First-principles data

Formula  Space group  Functional  Surface energy per unit area [J m⁻²]
Zn3V3C (110)  No. 227  DFT (PBEsol)  2.6
MnCdGeO4 (120)  No. 74  r2SCAN+U+rVV10  1.2